r²SCAN-L run on orthorhombic lanthanum yttrium oxide (Pnma), element: Y finished: change of ⁸⁹Y's mean shielding with volume = 6.39 ppm per %, largest span of ⁸⁹Y's shielding = 118 ppm